Within SevenNet-l3i5 (machine-learned potential), rhombohedral Zn2AsF (R3m) is found to have a minimum optical phonon frequency ω_min at the Γ point (imaginary modes negative) of -106.9 cm^-1.
hcp Pt (P63/mmc) (+3% biaxial strain in the (0001) plane) was studied in MACE-MPA-0 (machine-learned potential), where its minimum optical phonon frequency ω_min at the Γ point (imaginary modes negative) equals 19.83 cm^-1.
Within optB88-vdW, orthorhombic TiHf2O6 (C222) is found to have a minimum optical phonon frequency ω_min at the Γ point (imaginary modes negative) of -46.43 cm^-1.
trigonal ordered Si0.5Ge0.5 (P3m1) (under biaxial strain of +1.5% in the (0001) plane) was studied in PBEsol, where its minimum optical phonon frequency ω_min at the Γ point (imaginary modes negative) equals 69.17 cm^-1.
Within LDA, hexagonal GaP (P63mc) (keeping the GaAs lattice) is found to have a minimum optical phonon frequency ω_min at the Γ point (imaginary modes negative) of 84.85 cm^-1.
Within SevenNet-l3i5 (machine-learned potential), LaMoSb3 (Pbcm) is found to have a minimum optical phonon frequency ω_min at the Γ point (imaginary modes negative) of 28.50 cm^-1.
Within PBEsol, wurtzite HgTe (P63mc) (+1.5% biaxial strain in the (11-20) plane, other dimensions held) is found to have a minimum optical phonon frequency ω_min at the Γ point (imaginary modes negative) of 19.81 cm^-1.
Within PBEsol, trigonal ZnBe2N2 (P-3m1) is found to have a minimum optical phonon frequency ω_min at the Γ point (imaginary modes negative) of 118.5 cm^-1, an average ε∞ of 6.033, a n∞ (orientational average) of 2.456 and a refractive index difference ne − no of 0.248.
hexagonal ordered Ta0.5Nb0.5C (P-6m2) was studied in PET-OMAD-S (machine-learned potential), where its minimum optical phonon frequency ω_min at the Γ point (imaginary modes negative) equals 173.6 cm^-1.
Within PBE, wurtzite ZnTe (P63mc) is found to have a minimum optical phonon frequency ω_min at the Γ point (imaginary modes negative) of 40.01 cm^-1.
trigonal ReSSe (P-3m1) was studied in LDA, where its minimum optical phonon frequency ω_min at the Γ point (imaginary modes negative) equals 26.17 cm^-1.
Within PBE, Ge3C (P-4m2) is found to have a minimum optical phonon frequency ω_min at the Γ point (imaginary modes negative) of 99.67 cm^-1.